Calculated properties

We ran r2SCAN on a (110) slab of tetragonal GdVO4 (I4_1/a) (terminated by half a layer of O, with half a layer of O and GdV beneath, from the bulk band edges) and found that its E_vac − E_VBM is 7.63 eV.
When a (0001) slab of rhombohedral Ba2CaC6O6N6 (R-3) (Ba-terminated, with C3O3N3 beneath, from the bulk band edges) is calculated with r2SCAN, the E_vac − E_VBM is 6.06 eV.
We ran r2SCAN+U on a (100) slab of triclinic CaNiP2O7 (P-1) (O-terminated, with O and O beneath, from the bulk band edges) and found that its E_vac − E_VBM is 7.35 eV.
We ran HSE06 on a (100) slab of monoclinic Pb3(PO4)2 (C2/c) (terminated by half a layer of Pb, with O beneath, from the bulk band edges) and found that its E_vac − E_VBM is 6.13 eV.